Computed values

Compound; Symmetry; Theory; in-plane electron mass [m0]; Electron effective mass mn* (density of states) [m0]; Effective density of states in the conduction band at 300 K [cm⁻³]; Spacing of the two lowest CBs [eV]; mh* [m0]; in-plane mh* [m0]
Bi2ZnF12; P-1; r2SCAN+rVV10; 0.83; 0.81; 1.8e+19; 0.77; 17; 12